DFT results

Task: estimate the PBEsol result for substitutional bismuth on the antimony site (Bi_Sb) in Sc2SbSe (P-6m2, no. 187) (1 in 12).
Answer: DOS near EF (about ±0.4 eV) 0.528 states/eV per atom